Calculated properties

Formula  Symmetry  System  Functional  Remark  Result
monoclinic Y<sub>6</sub>ScInN<sub>8</sub>  C2/m, No. 12  under uniaxial strain of +4.5% in the [100] direction  r2SCAN  -  unit-cell parameter a 23.24 Å; b lattice parameter 3.387 Å; unit cell dimension c 5.894 Å; D<sub>calc</sub> 5.796 g/cm3; nearest-neighbor distance averaged over all atoms 2.406 Å; min. Y–1NN distance 2.402 Å
tetragonal ordered Hf<sub>0.8</sub>Zr<sub>0.2</sub>N  I4/m, No. 87  biaxial ε<sub>∥</sub> = +0.8%, (001) plane  PET-OMAD-S (machine-learned potential)  -  V/N 11.6 Å3/atom
InAlN2  I-42d  -  PET-OMAD-S (machine-learned potential)  -  V/N 12.7 Å3/atom
rhombohedral ordered Sn<sub>0.3</sub>Ge<sub>0.7</sub>  R3m, No. 160  -  GFN1-xTB (tight binding)  -  lowest ω<sub>opt</sub>(Γ) (< 0 if imaginary) 17.97 cm-1
monoclinic Sc<sub>3</sub>Ga<sub>2</sub>AlN<sub>6</sub>  Cm, No. 8  +1.6% (100) biaxial strain, out-of-plane dimension fixed  PBE  -  calculated E<sub>g</sub>^dir 2.215 eV
monoclinic In<sub>3</sub>Al<sub>2</sub>BN<sub>6</sub>  Cm, No. 8  -  rSCAN  -  calculated band gap 1.37 eV
trigonal ZrWMo<sub>4</sub>N<sub>6</sub>  P3m1, No. 156  -  LDA  -  mean density of states in a window of roughly ±0.4 eV centred on E<sub>F</sub> 0.424 states/eV per atom
tetragonal Tl<sub>2</sub>Ba<sub>2</sub>CuO<sub>6</sub>  -  -  PBE  -  E<sub>f</sub> -1.40 eV atom⁻¹
rhombohedral PbZnS<sub>2</sub>  R-3m, No. 166  -  PBEsol  -  D<sub>calc</sub> 6.873 g/cm3; nearest-neighbor distance averaged over all atoms 2.653 Å; unit-cell parameter a 3.821 Å; unit cell dimension c 19.30 Å; avg. NN distance at the S site (6 neighbors) 2.741 Å
orthorhombic Sn<sub>3</sub>ZnO<sub>4</sub>  Cmmm, No. 65  -  LAK  doubtful: it includes the strain energy of another functional's geometry  E<sub>f</sub> -0.89 eV atom⁻¹
GeSi5  C2/m  +1% uniaxial strain along [010]  HSE06  -  calculated band gap 1.07 eV
rock-salt SnAs  Fm-3m, No. 225  -  PBE  -  E<sub>f</sub> -0.06 eV atom⁻¹